compound & space group & measured & functional & remark & net magnetic moment [μB per atom] \\
\hline
Ca$_2$CuMoO$_6$ & P-1 & - & r2SCAN+U & - & 0.00 \\
h-BN-type ZnO & P63/mmc & ZnO (P63mc): saturation moment per atom = 0.0045 μB (298 K, defect-induced, 480 nm sputtered oxygen-tuned film; thicker films diamagnetic, SQUID magnetometry) & HSEsol & - & 0.00 \\
GdGe26Si26Bi & R3m, rhombohedral & - & DFT-r2SCAN & - & 0.00 \\
Sr$_3$Ru$_3$O$_{13}$ & P-1 & - & DFT-r2SCAN & the magnetic order is undecided & 0.08 \\
ordered Na$_{0.5}$Li$_{0.5}$F & P4/mmm & - & DFT-r2SCAN & - & 0.00 \\
In2S3 & R-3c & - & DFT-PBEsol & - & 0.00 \\
Cs2TiGeO5 & R3 & - & DFT-r2SCAN & - & 0.00 \\
Lu$_{14}$AgBi$_{16}$InO$_{48}$ & P1 & - & r2SCANh & - & 0.00 \\
BaHg & Pm-3m & - & DFT-r2SCAN & - & 0.00 \\
ordered Ba$_{0.5}$Ca$_{0.5}$La$_3$Sc$_2$Mg$_2$Ge$_4$H$_3$ & P4mm & - & DFT-r2SCAN & - & 0.00 \\
RbNbSe$_2$ & P6$_3$/mmc & - & r2SCAN+rVV10 & - & 0.00 \\
Ca$_3$Hg$_3$Sb$_4$ & I-43d & - & DFT-r2SCAN & - & 0.00 \\
Cu$_2$HfI$_6$ & P-1 & - & r2SCAN+rVV10 & - & 0.00 \\
lead(II) oxide & Aem2 & - & DFT-r2SCAN & - & 0.00 \\
Nb$_2$MoAu$_2$ & I4/mmm & - & optB86b-vdW & - & 0.00 \\
Tl$_2$V$_3$HS$_6$ & P6$_3$/mcm & - & r2SCAN+rVV10 & - & 0.00 \\
barium erbium niobate & I4/m & - & DFT-r2SCAN & 4f moments left out & 0.00 \\
AlSeBr$_7$ & Pc & - & r2SCAN+rVV10 & - & 0.00 \\
Hf$_4$Sn$_2$N$_3$ & C2/m & - & DFT-r2SCAN & - & 0.00 \\
Ag5Hf2F13 & P1 & - & r2SCAN+rVV10 & - & 0.00 \\
Rh$_6$InAl$_4$Sn & Amm2 & - & DFT-r2SCAN & - & 0.00 \\
Hf$_3$TaTl$_2$B$_6$ & P3m1 & - & DFT-r2SCAN & - & 0.00 \\
Hf2TaO5N & Pca21 & - & DFT-HSE06 & - & 0.00 \\
Pd$_7$Se & Fm-3m & - & DFT-HSE06 & - & 0.31 \\